Simulation summary

clean InSb(110) surface, reaction Al(CH3)3(g) → Al(CH3)2* + CH3* (dissociative adsorption; Al(CH3)2 goes to the Sb atom and CH3 to the In atom) at two bonded surface atoms (bare In and bare Sb), cell cross-section 1.80 nm² parallel to the surface | RPBE//r2SCAN+rVV10 (remark: not checked against measurements) | adsorption energy before reaction (negative if bound) 0.22 eV | E(product) − E(separated reactants) 0.32 eV
monoclinic hafnium dioxide in P21/c, La(Hf)-N(O) pair, charge -1, spin 1/2, on the O site with 4 Hf at a mean 2.20 Å, about C1 symmetry, nucleus: Hf with 6 O at 2.05 to 2.24 Å and 1 N at 2.24 Å, 2.24 Å from the atom with the most spin | PBEsol on HSE06 geometries (remark: this charge is never the stable one; the isotropic part lacks core polarization) | A_iso(¹⁷⁷Hf) -14.7 MHz | ¹⁷⁷Hf dipolar HFC A_dip (A∥ = A_iso + 2A_dip) -0.72 MHz
vapor-phase exchange reaction [Sc(N(CH3)2)3] + Si2H6 → [ScH(N(CH3)2)2] + CH3N(CH3)SiH2SiH3 | PBE0-D3(BJ)//ωB97X-D3(BJ) (remark: not checked against measurements; the saddle lies below the separated products) | ΔH‡ (298 K, singlet path, vs. separated reactants) -27.0 kJ mol⁻¹
a-InGaO (In:Ga = 1:5), Ga atom (with a share of the trapped electrons; neighbours O at 1.82, 1.88 and 1.94 Å; nearest metal Ga at 2.48 Å; 1.45 Å from the defect) at an O vacancy (charge 0; the missing O was bonded to 3 Ga; nearest metals Ga at 1.5 Å, Ga at 1.5 Å, Ga at 3.4 Å, Ga at 3.7 Å and Ga at 3.7 Å) | r2SCAN (remark: not checked against measurements; a learned potential made the glass; includes a lasting rearrangement of the glass; with the core hole its sign may differ) | initial-state ΔBE(Ga 1s) vs. the Ga mean in the defect-free film -0.54 eV | initial-state Ga 1s core-level binding energy shift relative to the same atom in the defect-free structure -0.57 eV
amorphous In-Ga-Zn oxide (In:Ga:Zn = 2:1:1), Ga atom (bonded to 5 O; 3.91 Å from the defect) at an O vacancy holding one H (charge +1; as H on metal; the missing O was bonded to 3 In and 1 Zn; nearest metals In at 2.0 Å, Zn at 2.0 Å, In at 2.3 Å, In at 2.4 Å and Ga at 3.2 Å) | LAK on r2SCAN geometries (remark: such values missed their lab check; a learned potential made the glass) | gallium-71 quadrupolar coupling C_Q 14.3 MHz
the reaction CHCHCCHCH* → CHCHCCHC* + H* on Al-terminated NiAl(100) | rev-vdW-DF2 (remark: not checked against measurements) | reaction energy with each species adsorbed separately 0.93 eV
the aqueous cleavage of the B-O bond of BF2-OSi(OH)3 (a cluster model of borosilicate glass) by water (helped by NH3), 3 further explicit waters, etchant at 1 mol/L, associative path | ωB97M-V/SMD//B3LYP-D4 (remark: this method missed its lab check; rough, as its top isn't a saddle) | ΔG‡ at 25 °C (maximum rise in G from the reactants or any prior minimum) 82.7 kJ mol⁻¹ | log₁₀(k_TST/s⁻¹) per bond (25 °C, [etchant] = 1 M) -1.7
hydroxylated α-cristobalite SiO2(101) (4.9 OH/nm², as single silanols) with 0.6 HCl/nm² added, recoil ejection of SiCl from the surface, whole SiCl group kicked along the outward surface normal, 3 Si–O bonds to the surface, group's Si atom 3.51 Å below the topmost atom, 1.63 nm² cell, 0 K | PBEsol on r2SCAN geometries (remark: not checked against measurements) | energy to remove a neutral SiCl fragment to infinity without any relaxation 16.05 eV